Simulation summary

1. Ir(C2H4)2Cp adsorbed on Ir(211) precovered with 5.5 H per nm², 1.82 nm² cell: rev-vdW-DF2 (remark: this method missed its lab check on clean surfaces) formation energy (against Ir(C2H4)2Cp(g)) -3.09 eV, adsorption energy difference from the bare surface (positive if weaker) 1.83 eV